{"compound": "Fr2PtPo2", "space_group": "Immm", "method": "r²SCAN+rVV10", "volume [Å³/atom]": 41.3}
{"compound": "CsPuSeF2", "space_group": "No. 63", "method": "r²SCAN+rVV10", "volume [Å³/atom]": 25.3}
{"compound": "Rb2NpTaS6", "space_group": "No. 166", "method": "r²SCAN+rVV10", "volume [Å³/atom]": 26.5}
{"compound": "BaSr5As4", "space_group": "C2/m", "method": "r²SCAN+rVV10", "volume [Å³/atom]": 33.3}
{"compound": "Zn5Al", "space_group": "C2/m", "method": "r2SCAN", "volume [Å³/atom]": 14.7}
{"compound": "Sr3Mg2Au4", "space_group": "No. 12", "method": "r2SCAN", "volume [Å³/atom]": 26.3}
{"compound": "LaScFe2Ge2C", "space_group": "No. 8", "method": "r2SCAN", "volume [Å³/atom]": 16.9}
{"compound": "NiRhSi2", "space_group": "P4mm", "method": "r2SCAN", "volume [Å³/atom]": 12.4}
{"compound": "La2Pd6As", "space_group": "No. 166", "method": "r2SCAN", "volume [Å³/atom]": 19.1}
{"compound": "Na3Mo(PO4)2", "space_group": "No. 164", "method": "r²SCAN+U", "volume [Å³/atom]": 12.0}
{"compound": "Ce2AgP2N", "space_group": "C2/m", "method": "r2SCAN", "volume [Å³/atom]": 20.0}
{"compound": "CdCl2·H2O", "space_group": "No. 63", "method": "r²SCAN+rVV10", "volume [Å³/atom]": 16.1}
{"compound": "Na2Mg3(SO4)3(OH)2·4H2O", "space_group": "No. 36", "method": "r2SCAN", "volume [Å³/atom]": 10.1}
{"compound": "In2Zr2TiS6", "space_group": "C2/m", "method": "r2SCAN", "volume [Å³/atom]": 23.3}
{"compound": "ordered Hf0.5Zr0.5Si", "space_group": "No. 26", "method": "r2SCAN", "volume [Å³/atom]": 17.3}
{"compound": "CrTiVSe4", "space_group": "No. 8", "method": "r2SCAN", "volume [Å³/atom]": 19.9}